a-In–Ga–Zn–O with cation ratio In:Ga:Zn = 2:1:1, In atom (with a share of the trapped electrons; neighbours O at 2.09, 2.10, 2.21, 2.32 and 2.49 Å; nearest metal In at 2.89 Å; 4.07 Å from the defect) at interstitial H (charge -1; as a hydroxyl; nearest metals Zn at 2.6 Å, In at 2.7 Å, In at 3.0 Å, In at 3.1 Å and In at 3.1 Å) / HSE06 on r2SCAN geometries (remark: such values missed their lab check, which had only other elements; a learned potential made the glass; metals trap two of the electrons, and in HSE06 such forms are almost never as stable as charge +1; includes a lasting rearrangement of the glass) / ¹¹⁵In quadrupolar coupling constant C_Q 279 MHz / η_Q 0.63
monoclinic Ga2O3, Ir_Ga, neutral defects on octahedrally coordinated Ga sites at 1×10²⁰ cm⁻³ / PBEsol (partly with r2SCAN force constants) + T-matrix and Boltzmann transport (remark: the same calculation in r2SCAN missed its lab check) / average phonon-defect scattering rate at 1.5 THz due to the mass difference only 2.5 ns⁻¹ / average phonon-defect scattering rate at 2 THz due to the mass difference only 16 ns⁻¹ / average phonon-defect scattering rate at 3 THz due to the mass difference only 80 ns⁻¹ / average phonon-defect scattering rate at 4 THz due to the mass difference only 48 ns⁻¹ / average phonon-defect scattering rate at 6 THz due to the mass difference only 23 ns⁻¹
the intermediate in the aqueous oxidation of the Si-Si bond of Si(OH)3-SiH2F (a cluster model of silicon) by HO2⁻, 3 further explicit waters, etchant at 1 mol/L, multistep oxidation; at this point: with the bond whole / ωB97M-V/SMD//B3LYP-D4 / bond order (Wiberg) of the Si–Si linkage to the departing fragment 0.86 / IAO partial charge of the central Si 1.47 e / net atomic charge of the leaving Si from IAO population analysis 0.81 e
B1 TaC, (V_Ta–Cu_Ta) defect complex, at the global minimum of its migration energy profile / GGA-PBEsol (remark: a rival form or path lies close; not checked against measurements) / relaxation volume -3.5 Å3
N in-diffusion saddle point at the (110)-oriented Nb surface, N coverage 1.6 atoms/nm², between the most stable subsurface sites at depths of up to 2.15 Å and 2.15–4.3 Å / rev-vdW-DF2 / frequency ν of the softer of the two N vibrations perpendicular to the diffusion path, host held fixed 521 1/cm / higher frequency of the two N modes orthogonal to the reaction coordinate in a rigid host 545 1/cm
uncovered (111) face of iridium, band of the symmetric C-H stretch of CH3 bonded to C (one mode per cell) at the reacting site before the step Et* + H* → C2H6 (earlier: C2H6 dissociates at a bond to H), cell area 1.0 nm² / rev-vdW-DF2 (remark: not checked against measurements) / I_IR per cell (E ⊥ surface) 0.1 km/mol
wurtzite GaN (P63mc), (Si_Ga–Fe_Ga) defect complex, charge 0, C1 symmetry, local vibrational mode: the 4th highest of 8, mainly a stretch of N-Si / r2SCAN meta-GGA (remark: may lie within the host's longitudinal optical band) / isotopic shift Δν in the harmonic approximation (³⁰Si relative to ²⁸Si at the Si atom of the defect) -4.5 1/cm
alpha-Al2O3 (R-3c), Ge on Al's site next to Mg on Al's site, charge +1, spin 1/2, about C1 symmetry, nucleus: Al with 6 O at 1.79 to 2.22 Å, 2.22 Å from the atom with the most spin / PBEsol on HSE06 geometries (remark: HSE06, which gave the structure, may spread the hole too far) / ²⁷Al quadrupolar coupling constant 4.32 MHz / net unpaired spin inside the atomic Voronoi polyhedron 0.001 electrons